Q: What does OFR2 give for C1 Hg2 La1 Os2 (space group P4/mmm, tetragonal)?
A: The average volume per atom is 18.1 Å3/atom.

Q: What does HSE06 hybrid DFT give for Al2 B1 In2 P5 (space group Cm, monoclinic) ((010)-plane biaxial strain: -1.2%)?
A: The average volume per atom is 19.9 Å3/atom.

Task: estimate the r2SCAN meta-GGA result for HgCd3STe3 (space group R3m).
Answer: average volume per atom 32.7 Å3/atom

Q: What does HSE12s give for Ga2 O2 Ti5 Zr1 (space group Amm2, orthorhombic)?
A: The average volume per atom is 13.8 Å3/atom.

Q: What does PET-OMat-S (machine-learned potential) give for MnCo5Ga2 (space group I4/mmm) (-2% biaxial strain in the (110) plane)?
A: The average volume per atom is 11.6 Å3/atom.

Task: estimate the PET-OMat-S (machine-learned potential) result for Al3 Ir7 (space group C2/m, monoclinic) ((010)-plane biaxial strain: -2%).
Answer: average volume per atom 14.0 Å3/atom

Q: What does MACE-MPA-0 (machine-learned potential) give for Co1 Ni2 Si4 Ti2 (space group P-3m1, trigonal)?
A: The average volume per atom is 14.2 Å3/atom.

Q: What does SevenNet-0 (machine-learned potential) give for Ba2 O7 Ru2 (space group Fd-3m, cubic)?
A: The average volume per atom is 14.4 Å3/atom.